Ti3P (P42/n); DFT (r2SCAN); electron occupation of the 3d subshell per titanium atom: 3.0; occupied Ti 3d band centre relative to E_F: -1.42 eV; electron occupation of the 3p subshell per phosphorus atom: 3.9; occupied P 3p band centre relative to E_F: -4.39 eV